formula & case & theory & remark & segregation energy from the same defect in bulk Si (negative if bound) [eV] \\
\hline
diffusion of the interstitial H along the Σ7 (321)[-111] symmetric tilt grain boundary in diamond-cubic Si & charge state 0 & HSE06 & not checked against measurements & -1.06 \\